[r2SCAN] SnRh₂P (space group P2₁/c): Rh 4d partial density of states at the Fermi level per eV per Rh atom = 0.23, Sn 5s partial density of states at the Fermi level per eV per Sn atom = 0.024, Sn 5p partial density of states at the Fermi level per eV per Sn atom = 0.074, P 3p partial density of states at the Fermi level per eV per P atom = 0.11
[r2SCAN] HfPd12In3 (space group P4/mmm): Hf 5d partial density of states at the Fermi level per eV per Hf atom = 0.38, Pd 4d partial density of states at the Fermi level per eV per Pd atom = 0.54, In 5s partial density of states at the Fermi level per eV per In atom = 0.16, In 5p partial density of states at the Fermi level per eV per In atom = 0.15
[r2SCAN] In5Al (space group Cm): In 5s partial density of states at the Fermi level per eV per In atom = 0.12, In 5p partial density of states at the Fermi level per eV per In atom = 0.30, Al 3p partial density of states at the Fermi level per eV per Al atom = 0.31
[r2SCAN+rVV10] GaY₆Se₄ (space group Cmcm): Y 4d partial density of states at the Fermi level per eV per Y atom = 0.78, Ga 4s partial density of states at the Fermi level per eV per Ga atom = 0.017, Ga 4p partial density of states at the Fermi level per eV per Ga atom = 0.25, Se 4p partial density of states at the Fermi level per eV per Se atom = 0.065
[r2SCAN] Zn₄Cu₂Ba₃ (space group P6̄m2): Ba 5d partial density of states at the Fermi level per eV per Ba atom = 0.84, Cu 3d partial density of states at the Fermi level per eV per Cu atom = 0.047, Zn 3d partial density of states at the Fermi level per eV per Zn atom = 0.005
[r2SCAN] Cu₆KP₂ (space group P4/mmm): Cu 3d partial density of states at the Fermi level per eV per Cu atom = 0.17, P 3p partial density of states at the Fermi level per eV per P atom = 0.63
[r2SCAN+rVV10] Sn₃LaSe₆ (space group P2₁/m): La 5d partial density of states at the Fermi level per eV per La atom = 0.13, La 4f partial density of states at the Fermi level per eV per La atom = 0.054, Sn 5s partial density of states at the Fermi level per eV per Sn atom = 0.24, Sn 5p partial density of states at the Fermi level per eV per Sn atom = 0.070, Se 4p partial density of states at the Fermi level per eV per Se atom = 0.26
[r2SCAN] FeCo₂Se₄ (space group Cm): Co 3d partial density of states at the Fermi level per eV per Co atom = 0.41, Fe 3d partial density of states at the Fermi level per eV per Fe atom = 0.43, Se 4p partial density of states at the Fermi level per eV per Se atom = 0.28
[r2SCAN] Ti4CBi2 (space group Pbam): Ti 3d partial density of states at the Fermi level per eV per Ti atom = 1.07, C 2p partial density of states at the Fermi level per eV per C atom = 0.034, Bi 6s partial density of states at the Fermi level per eV per Bi atom = 0.015, Bi 6p partial density of states at the Fermi level per eV per Bi atom = 0.14
[r2SCAN] Ca3Pd2Al3 (space group Pnma): Ca 3d partial density of states at the Fermi level per eV per Ca atom = 0.37, Pd 4d partial density of states at the Fermi level per eV per Pd atom = 0.17, Al 3p partial density of states at the Fermi level per eV per Al atom = 0.63
[r2SCAN] SnGa₄Au₃Sr₂ (space group P4̄m2): Sr 4d partial density of states at the Fermi level per eV per Sr atom = 0.40, Au 5d partial density of states at the Fermi level per eV per Au atom = 0.089, Ga 4s partial density of states at the Fermi level per eV per Ga atom = 0.055, Ga 4p partial density of states at the Fermi level per eV per Ga atom = 0.42, Sn 5s partial density of states at the Fermi level per eV per Sn atom = 0.058, Sn 5p partial density of states at the Fermi level per eV per Sn atom = 0.24
[r2SCAN] ScAu6Zn5 (space group Cmmm): Sc 3d partial density of states at the Fermi level per eV per Sc atom = 0.86, Au 5d partial density of states at the Fermi level per eV per Au atom = 0.065, Zn 3d partial density of states at the Fermi level per eV per Zn atom = 0.006